{"compound": "ordered Sc0.5In0.5N", "space_group": "P-6m2, No. 187", "system": "uniaxial strain ε = +3.6% along [0001]", "method": "DFT (PBE)", "volume [Å³ per atom]": 15}